Computed values

crystal, space group, case, observed, functional, calculated band gap [eV]
IrAsSe, P213, -, -, SCAN0, 3.00
SrZrPt2, P4/mmm, "(110) surface, 12.0 Å film", -, HSE06, 0.00
PtAu₈Ag₆ intermetallic, "R3̄, rhombohedral", -, -, PBEsol, 0.00
PtPd5Cu6, Cmmm, "(010) surface, 12.6 Å film", -, HSE06, 0.00
Ti₂MoGe₂Si₄, -, "slab model of the (001) surface, roughly 13 angstroms thick, using the ordered phase's crystallographic axes, outermost silicon atoms replaced by tin", -, HSE06, 0.00
Pd8Cu, -, "(110) film, about 12 Å thick ({100} on the underlying cubic axes)", -, r2SCAN, 0.00
ScNi₂B₂C, "I4/mmm, tetragonal", "(100) surface plane, 10.0 Å thick film", "bulk ScNi2B2C (I4/mmm): band gap = 0 eV (a metal, no gap)", HSE06, 0.00
Sr₂CuGe₂ (strontium copper germanide), "C2/m, monoclinic", "(001) surface plane, 9.9 Å thick film", -, HSE06, 0.00
wolframite-type ScTaO₄, "P2/c, monoclinic", -, -, HSE06, 5.75
CaZnP (calcium zinc phosphide), "C2/m, monoclinic", "(100) surface plane, 9.6 Å thick film", -, rSCAN, 0.00
MgHg₂Te₃ (magnesium mercury telluride), "Cc, monoclinic", "(010) surface plane, 6.9 Å thick film", -, HISS, 2.14
Fe₂Ir₃ intermetallic, "R3̄m, rhombohedral", "(101̄1) surface plane, 4.6 Å thick film", -, PBEsol+DMFT, 0.00